crystal; space group; system; theory; remark; average volume per atom [Å^3/atom]
Zn₃CoN; P4/mmm, no. 123; uniaxial [001] strain of -1%; r²SCAN; -; 12.4
VPdGe; P6̄2m, no. 189; -; MACE-MPA-0 (machine-learned potential); "not the ground state; doubtful: it relaxed to a cell whose proportions differ from the given one's by over 8%"; 14.9